First-principles data

* MnCr3Ga2 [Amm2]: vdW-DF-cx (remark: doubtful: it includes the strain energy of another functional's geometry) excess enthalpy over a mechanical mixture of I4/mmm Mn₂Ga and I4/mmm Cr₂Ga -12.76 meV atom⁻¹